When an O atom (bonded to 1 In, 1 Ga and 2 Zn at 1.82 to 2.38 Å) in a-InGaZnO₄ model prepared by cooling at 3 K/ps (defect-free, quenched sample 3) is calculated with LAK on r2SCAN geometries (remark: such values missed their lab check; a learned potential made the glass), the C_Q (e²qQ/h) of ¹⁷O is -3.24 MHz.